[r²SCAN-D4//ωB97X-D3(BJ)] gas-phase ion-pair formation e⁻ + CH2=CMeCOOMe → CH3OCO⁻ + CH3CCH2⁺ + e⁻, parent molecule: methyl methacrylate (remark: not checked against measurements): thermodynamic threshold (T = 0 K) = 10.45 eV
[r²SCAN-D4/SMD//B3LYP-D4] aqueous Ti-O scission with HCl as the etching species (Ti(OH)3-OTi(OH)3 cluster for TiO2), with 3 extra waters treated explicitly, 1 mol L⁻¹ preassembled etchant, metal first coordinates the incoming group (remark: this method missed its lab check; includes the metal's uptake of water; the metal may hold too few waters; forms with a further bridge, which can be much lower, were left out): complexation free energy at 25 °C (reactant complex minus separated reactants) = -23.2 kJ/mol, Gibbs free energy of the first transition state (Ti-Cl bond formation) relative to the separated reactants at 25 °C = -8.0 kJ/mol, ΔG of the first intermediate (bond unbroken, new non-aqua ligand on the metal) vs. separated reactants at 25 °C = -17.8 kJ/mol, Gibbs energy ΔG of transition state 2 (transfer of hydrogen) relative to the infinitely separated reactants at 25 °C = 16.9 kJ/mol, ΔG(separated reactants → Int2) at 25 °C, with the bond still intact and a new ligand other than water on the metal = 9.7 kJ/mol, relative Gibbs energy of TS3 (Ti-O scission, 25 °C, separated reactants = 0) = 29.6 kJ/mol
[HSE06 hybrid DFT] sapphire (alumina), Hf atom occupying an Al lattice site, total spin moment of 1 μB in the 0 charge state and 0 μB in the -1 charge state (remark: from an extrapolated curve; such values missed their lab check): Franck–Condon shift dFC in charge state -1, from the geometry of charge state 0 = 2.05 eV
[HSE06-D3(BJ)//r²SCAN+rVV10 with a ωB97M-V cluster correction] hydrogen-passivated silicon (001) 2×1 surface having SB steps with rebonded edge atoms, reaction SiHCl(g) + H* → SiH2Cl* (insertion in a surface bond) at a surface Si atom that is rebonded to a step, surface cell area 4.73 nm² (remark: not checked against measurements): adsorption energy prior to reaction, negative for binding = -0.59 eV
[rev-vdW-DF2] ZrCp(NMe2)3 adsorbed on bare Ru(0001), coverage 0.99 per nm², intact (remark: the same calculation in r2SCAN+rVV10 missed its lab check): adsorption energy, negative when adsorption is favourable = -3.09 eV
[r²SCAN+rVV10//rev-vdW-DF2] elementary step TiCl4* + AlH3* → AlH3Cl* + TiCl3* on Al-terminated Al3Ti(110) (remark: the same calculation in rev-vdW-DF2 missed its lab check): barrier height from the separately adsorbed reactants = 0.66 eV
[PBEsol on HSE06 geometries] Si3N4/Si(001), N dangling bond (backed by two Si) with O in place of the N (charge 0; 0.6 Å into the amorphous Si3N4 from the interface; nearest its centre are O at 0.0 Å, Si at 1.6 Å and Si at 1.6 Å) in a stack (remark: atoms' shifts narrowly missed their lab check; one small model of the interface): defect-induced chemical shift of the silicon 2p binding energy (initial state, one atom, lower-valued of 2 environments at 1.6 Å from the defect centre) = 0.26 eV, defect-induced initial-state Si 2p binding-energy shift for one atom 1.6 Å from the defect center (higher-valued of 2 site types at that distance) = 0.41 eV, defect-induced chemical shift of the nitrogen 1s binding energy (initial state, one atom, lower-valued of 2 environments at 2.6 Å from the defect centre) = -0.26 eV, defect-induced initial-state N 1s binding-energy shift for one atom 2.6 Å from the defect center (higher-valued of 2 site types at that distance) = 0.07 eV, defect-induced chemical shift of the nitrogen 1s binding energy (initial state, one atom, lower-valued of 2 environments at 2.7 Å from the defect centre) = -0.02 eV, defect-induced initial-state N 1s binding-energy shift for one atom 2.7 Å from the defect center (higher-valued of 2 site types at that distance) = 0.09 eV
[harmonic transition-state theory on optB88-vdW//rev-vdW-DF2] dissociation of cyclo[CH(SiCl3)CHCHCHCH]* into cyclo[CH(SiCl2)CHCHCHCH]* and Cl* on the Ni-terminated (100) slab of δ-Ni2Si (b < a < c) (remark: the same calculation in rev-vdW-DF2 missed its lab check on barriers; the barrier may be too low, as DFT didn't follow the whole path): log10 of the forward rate constant in s⁻¹ at 200 °C = -0.3, log10 of the forward rate constant in s⁻¹ at 300 °C = 2.0, log10 of the forward rate constant in s⁻¹ at 400 °C = 3.7, base-10 logarithm of the per-site reverse rate constant in s⁻¹ at 300 °C and unit coverages = -7.0, common logarithm of the reaction probability per molecule striking the surface from the gas at 300 °C = 0.0
[r²SCAN-D4/SMD//B3LYP-D4] the aqueous cleavage of the Si-Si bond of Si(SiH3)(OH)2-SiH3 (a cluster model of silicon) by water (helped by NH3), 3 further explicit waters, etchant at 1 mol/L, associative path (remark: this method missed its lab check; in ωB97M-V/SMD it lies below a neighboring minimum, so is no barrier from that side): G(TS2) − G(separated reactants) for Si–Si cleavage with H transfer at 25 °C = 38.8 kJ/mol
[PBEsol + SOC + Landauer transport] rock-salt TiC(001) / bcc W(110) junction, stack given from the bottom upwards, 5:7 matched surface cells, coherency strain up to 1.8%, azimuthal misorientation 9° between successive crystals' close-packed rows (remark: the same calculation in r2SCAN missed its lab check on sharp joins of pure metals; an idealized interface): RA = 7.41 fΩ m², avg. electron reflectance as seen from the bottom TiC side = 64.8 %, 1 − T̄ for electrons incident from the upper W (T̄ = mean transmission probability) = 86.9 %, G/A (Landauer) = 0.1024 ×10¹⁵ S/m²
[rev-vdW-DF2 with HSE06 band edges] α-SnO (space group P4/nmm), interstitial Cu, with the pure elements as reservoirs (remark: an unsure finite-size correction; a lower state may be missing; not checked against measurements): defect formation energy E^f for a mid-gap Fermi level = 2.05 eV, stable charge state q at midgap EF = 1 e
[ωB97M-V//ωB97X-D3(BJ)] product complex of the gas-phase ligand exchange Rh(acac)(cod) + Si2H6 → RhH(cod) + CH3C(O)CHC(CH3)OSiH2SiH3, singlet; acac: acetylacetonate, cod: 1,5-cyclooctadiene (remark: not checked against measurements): enthalpy change from the free reactants at 298 K = -49.1 kJ/mol